{"formula": "orthorhombic perovskite BiInO₃", "sg": "No. 33", "xc": "GW (G₀W₀@r2SCAN)", "theoretical bandgap [eV]": 4.4}
{"formula": "La₂MnCrO₆", "sg": "No. 14", "xc": "r2SCAN+U", "magnetic moment [Bohr magnetons per atom]": 0.0}
{"formula": "RuSn₂", "sg": "No. 140", "xc": "DFT-r2SCAN", "total DOS at the Fermi energy calculated with SOC [per eV per atom]": 0.58}
{"formula": "Cs₂KInBi₂", "sg": "No. 72", "xc": "r2SCAN+rVV10 shifted to the HSE06 gap", "n∞": 3.00, "ε_inf": 9.01, "n at 589 nm": 3.45, "long-wavelength birefringence": 0.222, "birefringence at 589 nm": 0.623, "threshold energy for direct absorption of 1 per micrometer [eV]": 1.03}
{"formula": "Na₂U₃Se₈", "sg": "No. 12", "xc": "DFT-HSE06", "theoretical bandgap [eV]": 1.1}
{"formula": "Sr3LaTa3O12", "sg": "R3m", "xc": "r2SCAN + spin-orbit coupling", "VB spin splitting [meV]": 0.00, "spin-orbit-induced spin splitting in the conduction band [meV]": 0.00, "coefficient α of the linear-in-k spin splitting in the conduction band [eV Å]": 0.09}
{"formula": "DyRh₃C", "sg": "No. 221", "xc": "DFT-r2SCAN", "bare Drude plasma energy [eV]": 2.09, "energy of the lowest plasmon mode [eV]": 7.75, "opaque-surface solar absorptance α_sol [%]": 48, "luminous transmittance of a 10 nm thick film [%]": 16, "absorptive part ε2 of the interband dielectric function averaged from 800 to 2500 nm": 24}
{"formula": "Rb₃AcSc₂Te₆", "sg": "No. 12", "xc": "r2SCAN+rVV10", "formation energy relative to the convex hull [meV per atom]": 29, "cohesive energy of the solid [eV atom⁻¹]": 4.02, "density [g/cm3]": 5.03, "formation energy with SOC [eV atom⁻¹]": -1.534}